HSE06 (partly with r2SCAN force constants) + T-matrix and Boltzmann transport predicts that oxygen substituting for carbon in 3C-SiC (space group F-43m, cubic) (charge state +1, 1 unpaired electron, free-carrier scattering neglected, defect concentration 1 × 10²⁰ cm⁻³) (remark: the same calculation in r2SCAN missed its lab check on dopants that give free carriers; leaves out scattering by the defect's spin or reorientation) has a lattice thermal conductivity at 300 K (with only the defect's mass change) of 534 W/(m K).